Computed values

Calculations on an In atom (bonded to 4 O; to 5 O without the defect; 2.43 Å from the defect) at an O vacancy (charge +2; the missing O was bonded to 3 In; nearest metals In at 2.4 Å, In at 2.6 Å, In at 2.9 Å, Zn at 3.1 Å and In at 4.0 Å) in InGaZnO4 (amorphous, low density, 4.75 g/cm³) with r²SCAN (remark: such values missed their lab check, which had only other elements; a learned potential made the glass) yield a ¹¹⁵In quadrupolar coupling constant C_Q of 324 MHz and an EFG asymmetry parameter η of 0.61.